First-principles data

Formula, Case, Theory, Length of the new C-As bond in the product [Å], Length of the new Br-Ga bond in the product [Å]
clean β2(2×4)-reconstructed GaAs(001), "reaction CBr4(g) → CBr3* + Br* (dissociative adsorption; CBr3 goes to the As atom and Br to the Ga atom) at a threefold atom at the trench's edge and the dimer atom that it bears (bare Ga and bare As), A = 2.55 nm² per surface cell", r2SCAN+rVV10, 2.00, 2.33